sinoite (disilicon dinitride oxide), Sb_O defect, doped with 25% antimony by HSE06 => unit-cell parameter a 9.402 Å, cell parameter along the b axis 5.516 Å, c-axis lattice parameter 4.832 Å, average of the 2 shortest interatomic distances from the doping site 2.463 Å, ΔV_atom/V_atom 5.372 %
orthorhombic calcium titanium trioxide, S_O defect (5-fold site), 1 of 24 replaced by HSE06 => unit-cell parameter a 5.575 Å, cell parameter along the b axis 7.619 Å, c-axis lattice parameter 5.460 Å, average of the 2 shortest interatomic distances from the doping site 2.285 Å, ΔV_atom/V_atom 4.649 %
As₅SY₆ (C2/m), Gd_Y defect (site 2 of 2), 1 of 18 replaced by PBEsol => unit-cell parameter a 6.996 Å, cell parameter along the b axis 12.11 Å, c-axis lattice parameter 6.995 Å, average of the 6 shortest interatomic distances from the doping site 2.863 Å, ΔV_atom/V_atom 0.175 %
ordered PtS₁.₅Se₀.₅, Sb_S defect (site 3 of 3) in a sheet, 1 of 18 replaced by r2SCAN => unit-cell parameter a 3.599 Å, cell parameter along the b axis 6.203 Å, vertical height h between the lowest and highest atoms 3.010 Å, average of the 3 shortest interatomic distances from the doping site 2.651 Å, change in the in-plane area per atom 0.733 %
InNi₂Sn (Pmm2) by r2SCAN => unit-cell parameter a 4.371 Å, cell parameter along the b axis 5.184 Å, c-axis lattice parameter 8.994 Å
B₂KO₆Sb (R3̄), P_Sb defect, 1 of 4 replaced by HSE06 => unit-cell parameter a 4.791 Å, c-axis lattice parameter 18.45 Å, average of the 6 shortest interatomic distances from the doping site 1.717 Å, ΔV_atom/V_atom -3.749 %
AgAu₄Ga₃Sr₂ (C222), Sn_Ga defect (4-fold site), 1 of 9 replaced by r2SCAN => unit-cell parameter a 6.433 Å, cell parameter along the b axis 6.418 Å, c-axis lattice parameter 10.71 Å, average of the 4 shortest interatomic distances from the doping site 2.882 Å, ΔV_atom/V_atom 0.982 %
B₆MoZr₂ (P6/mmm), Hf_Zr defect, 1 of 12 replaced by PBEsol => unit-cell parameter a 5.366 Å, c-axis lattice parameter 3.442 Å, average of the 12 shortest interatomic distances from the doping site 2.483 Å, ΔV_atom/V_atom -0.177 %
Zr2NiGe2 (C2/m) by r2SCAN => unit-cell parameter a 9.902 Å, cell parameter along the b axis 3.956 Å, c-axis lattice parameter 9.700 Å
FeHf₂Ir (P4/mmm) by r2SCAN => unit-cell parameter a 4.549 Å, c-axis lattice parameter 3.230 Å
Au₂PtZn (P4mm), Al_Zn defect, doped with 12.5% aluminum by r2SCAN => unit-cell parameter a 2.884 Å, c-axis lattice parameter 7.659 Å, average of the 12 shortest interatomic distances from the doping site 2.746 Å, ΔV_atom/V_atom 0.137 %
cobalt metal (Co) (Fm3̄m) by r2SCAN => unit-cell parameter a 3.514 Å; vs experimental value: a = 3.55 Å (fcc, 298 K)
Sc2CrIr5B2 (P4/mbm), V substituting for Cr, 1 in 4 by r2SCAN => unit-cell parameter a 9.353 Å, c-axis lattice parameter 3.066 Å, average of the 8 shortest interatomic distances from the doping site 2.605 Å, ΔV_atom/V_atom 0.073 %
MgCd2Zn3Se6 (Cm), Cl substituting for Se (next to 3 Cd and 1 Zn), 5.56% Cl by r2SCAN => unit-cell parameter a 15.53 Å, cell parameter along the b axis 4.073 Å, c-axis lattice parameter 9.911 Å, average of the 4 shortest interatomic distances from the doping site 2.704 Å, ΔV_atom/V_atom -0.040 %
ordered Cd₀.₂₅Zn₀.₇₅Te (R3m), Ga_Cd defect, 1 of 4 replaced by r2SCAN => unit-cell parameter a 4.383 Å, c-axis lattice parameter 43.49 Å, average of the 4 shortest interatomic distances from the doping site 2.756 Å, ΔV_atom/V_atom -0.108 %
Ca₂CsKSb₂ (P4mm) by HSE06 => unit-cell parameter a 5.404 Å, c-axis lattice parameter 8.588 Å, D_calc 3.282 g/cm3, nearest-neighbor distance averaged over all atoms 3.378 Å, nearest-neighbor distance averaged over Cs atoms 3.776 Å
Ba₃Fe₂O₉Zr (P3̄m1), K_Ba defect (site 2 of 2), 1 of 9 replaced by r2SCAN (remark: doubtful: the cells may differ in a second way, such as a distortion that only some of them made, so their differences needn't come from the stated change) => unit-cell parameter a 5.704 Å, c-axis lattice parameter 6.994 Å, average of the 12 shortest interatomic distances from the doping site 2.889 Å, ΔV_atom/V_atom 0.954 %
RhTa₂V (P4₂/mmc), Sc_Ta defect, 1 of 16 replaced by r2SCAN => unit-cell parameter a 5.074 Å, c-axis lattice parameter 4.956 Å, average of the 14 shortest interatomic distances from the doping site 2.938 Å, ΔV_atom/V_atom 0.242 %
Al₇Cu₃Ni₄ (Amm2) by r2SCAN => unit-cell parameter a 2.907 Å, cell parameter along the b axis 4.093 Å, c-axis lattice parameter 28.69 Å
O₅RuW (Pmma) by r2SCAN => unit-cell parameter a 3.852 Å, cell parameter along the b axis 3.726 Å, c-axis lattice parameter 12.63 Å, D_calc 6.686 g/cm3, nearest-neighbor distance averaged over all atoms 1.857 Å, smallest interatomic separation 1.729 Å
CoPtZr₄ (I422) by r2SCAN => unit-cell parameter a 6.520 Å, c-axis lattice parameter 5.454 Å, D_calc 8.866 g/cm3, nearest-neighbor distance averaged over all atoms 2.770 Å, smallest interatomic separation 2.727 Å
ordered Mg₂In₂.₅Ga₀.₅ (P1̄) by r2SCAN => unit-cell parameter a 5.386 Å, cell parameter along the b axis 6.377 Å, c-axis lattice parameter 7.134 Å, D_calc 5.448 g/cm3, nearest-neighbor distance averaged over all atoms 3.092 Å, smallest interatomic separation 3.074 Å
ZrAg3S4 (P-43m) by r2SCAN => unit-cell parameter a 6.097 Å
Mg3Ag4Al (R-3m) by r2SCAN => unit-cell parameter a 4.611 Å, c-axis lattice parameter 22.68 Å